CdTi₂O₅ (Cmcm, #63); optB86b-vdW; theoretical band gap 3.1 eV